r2SCAN meta-GGA run on NaGaSnO₄ [I4̄] finished: cell volume per atom = 15.9 Å^3/atom
r2SCAN meta-GGA run on Re2GaC [P63/mmc] finished: crystal density = 15.18 g/cm³, average nearest-neighbor distance ⟨dNN⟩ = 2.280 Å, a = 2.860 Å, unit-cell edge length c = 14.02 Å, average Re-site bond length (3 nearest neighbors) = 2.137 Å
HSE06 hybrid DFT run on Rh2IrCu3 [Amm2] finished: cell volume per atom = 13.0 Å^3/atom
SevenNet-0 (machine-learned potential) run on SrGaB₂S₂O₄ [P1̄] (remark: doubtful: it relaxed to a cell whose proportions differ from the given one's by over 8%) finished: isotropic aggregate VS = 2.936 km s⁻¹, Debye temperature ΘD from the average sound velocity = 400.4 K
HSE06 hybrid DFT run on Pb₄CdS₃Se₂ [I4mm], +0.75% (110) biaxial strain (remark: without LO-TO splitting) finished: highest-frequency Γ mode without LO–TO splitting = 226 cm-1
TM run on Sc2S [P4/nmm] finished: calculated band-gap energy = 0.00 eV
r2SCAN+D3(BJ) run on Lu₃ScC₂Cl₄ [Pm] finished: mean interatomic distance between lutetium and its 6 nearest neighbouring atoms = 2.548 Å, mean interatomic distance between scandium and its 6 nearest neighbouring atoms = 2.500 Å
r2SCAN meta-GGA run on KSbS₂ [C2/c], uniaxial [010] strain of +1.5%, laterally clamped finished: average nearest-neighbor distance ⟨dNN⟩ = 2.637 Å, shortest S–neighbor distance in the first coordination shell = 2.438 Å, longest center-to-vertex distance in the S coordination polyhedron = 2.775 Å
DFT (PBEsol) run on HfTaPt₁₀ [C2/m] (remark: without LO-TO splitting) finished: highest-frequency Γ mode without LO–TO splitting = 187 cm-1
HSE06 hybrid DFT run on ordered ZnS₀.₅Te₀.₅ [P3m1], +2.4% (112̄0) biaxial strain finished: calculated band-gap energy = 0.88 eV; vs experiment: unstrained ZnS0.5Te0.5 (alloy): band gap 2.36 eV
DFT (PBEsol) run on TaHfC [P1̄] finished: cell volume per atom = 14.7 Å^3/atom
HISS run on Nb₃In [Pm3̄n], at p = 6 GPa (remark: doubtful: differences from other cells or methods may come from unequal k-meshes, smearings or other settings) finished: near-Fermi-level density of states (DOS, window half-width ≈ 0.2 eV) = 1.161 states/eV per atom
r2SCAN meta-GGA run on La2Y2PSbBi2 [P2/m] finished: cell volume per atom = 31.5 Å^3/atom
rSCAN run on Sc₃As₂S [P3̄m1], +3.6% equibiaxial strain in (0001), other strain components zero finished: near-Fermi-level density of states (DOS, window half-width ≈ 0.2 eV) = 0.332 states/eV per atom
r2SCAN+rVV10 run on ordered CuGa₀.₅Al₁.₅ [P4̄m2] finished: near-Fermi-level density of states (DOS, window half-width ≈ 0.2 eV) = 0.261 states/eV per atom
DFT (PBEsol) run on InAl3Sb4 [P3m1], +3% biaxial strain in the (11-20) plane finished: calculated band-gap energy = 0.21 eV
DD-r2SCANH run on CsRbH₄N₂ [Pm], +3% (001) biaxial strain finished: calculated smallest direct gap = 5.214 eV
Stillinger-Weber (force field) run on Cd₃Zn₂SeTe₄ [I4̄m2] finished: bulk modulus B0 = 51 GPa
AM05 run on In₄GaP₃Bi₂ [Imm2] finished: near-Fermi-level density of states (DOS, window half-width ≈ 0.2 eV) = 0.086 states/eV per atom
HLE16 run on PbS [P2₁/m], at p = 6 GPa finished: mean high-frequency relative permittivity = 8.599, direction-averaged n(0) = 2.933; vs experiment: PbS (Fm-3m) at ambient pressure: electronic permittivity 17 (298 K), refractive index 3.9 (at 589 nm)
r2SCAN+rVV10 run on Ba₄Au₂CuAgAs₄ [Imm2] finished: heat of formation = -1.00 eV atom⁻¹
PET-MAD-S 1.6 (machine-learned potential) run on Ca2RuRhN2 [Pmmm] finished: highest zone-center phonon frequency of the computed cell = 831.4 cm-1
DFT-LDA run on VSiC2 [Pmn21] finished: near-Fermi-level density of states (DOS, window half-width ≈ 0.2 eV) = 0.696 states/eV per atom
DFT (PBEsol) run on Pb₆S₅Te [C2/m] finished: Debye temperature ΘD from the average sound velocity = 214.1 K